| crystal | space group | case | functional | IP [eV] |
|---|---|---|---|---|
| Rb2S | Pnma | (0 1 0) surface plane, thickness t = 7.6 Å | DFT (PBEsol) | 2.84 |
| ZrSnS4 | P2/m | atomically thin sheet, 2 layers thick | TPSS | 6.63 |